{"compound": "c-In2O3", "system": "N_{O}-N_{O}, charge +1, spin 1/2, about C2 symmetry, nucleus: In with 5 O at 2.17 to 2.20 Å and 1 N at 2.28 Å, 2.28 Å from the atom with the most spin, mean of 2 alike", "method": "r2SCAN on HSE06 geometries", "remark": "rough, as it's sensitive to the k-mesh; the isotropic part lacks core polarization", "¹¹⁵In isotropic hyperfine constant [MHz]": -49.8, "¹¹⁵In dipolar hyperfine coupling T (A∥ = A_iso + 2T) [MHz]": 4.46}
{"compound": "InGaZnO4", "space_group": "P2/m", "system": "Ga_{Zn}-V_{In}, Ga and Zn ordered in rows, charge -1, spin 1/2, on the In site with 6 O at a mean 2.19 Å, about Cs symmetry, nucleus: In with 6 O at 2.11 to 2.29 Å, 3.97 Å from the atom with the most spin, mean of 2 alike", "method": "r2SCAN on HSE06 geometries", "remark": "the isotropic part lacks core polarization", "¹¹⁵In isotropic hyperfine constant [MHz]": -8.48, "¹¹⁵In dipolar hyperfine coupling T (A∥ = A_iso + 2T) [MHz]": 0.23}